DFT results

r2SCAN gives a single Rb impurity atom in fluorosilicate glass (FSG) (SiOF) with 7% F (q = +1, ensemble mean over amorphous models, lowest-energy site in each) (remark: this method missed its lab check; the glass is a bond-switching model) a separation of the rubidium atom from its closest neighbor of 2.90 angstrom.